First-principles data

At the DFT-LDA level, SiTi in Fm-3m (-1.5% biaxial strain in the (001) plane, other dimensions held) shows a Fermi-level density of states of 0.274 states/eV per atom, a mean magnitude of the group velocity on the Fermi surface of 3.486 10⁵ m/s, a strain energy of 7.827 meV/atom and a mean in-plane normal stress in the tension-positive convention of -5.623 GPa.

According to DFT (PBEsol), Zn4Te3S in Cm (+1% uniaxial strain along [010]) has a largest S–ligand distance in the first coordination shell of 2.454 Å and a mean ε_trans of -0.285 %.

At the WC level, rhombohedral HfSrO2F2 in R3m (on the lattice of BaHfO2F2) shows a calculated energy band gap of 4.46 eV.

According to SCAN, FeMoPBi in P3m1 (+2.25% shear strain between [0001] and [1-100]) has a net spin moment of 0.44 Bohr magnetons per atom.